With r²SCAN+rVV10 on rev-vdW-DF2 geometries, we obtain for an ordered monolayer of the sulfonic acid C12H26O3S (R-SO3H → RSO3* + ½ H2, R = dodecyl) on pristine (0001) facet of Co (surface density 3.17 molecules per nm², 1 in each cell) (remark: not checked against measurements; uncertain by about 0.2 μB) a FM slab spin moment difference, coated minus uncoated of 0.6 μB per molecule.